Simulation summary

Q: What does GLLB-SC give for orthorhombic ClCsO2 in Cmcm (under biaxial strain of -1.5% in the (100) plane)?
A: The calculated smallest direct gap is 5.191 eV.

Q: What does DFT (PBEsol) give for tetragonal Ag2Fe6PdPt in P4mm?
A: The volume is 13 Å³ per atom.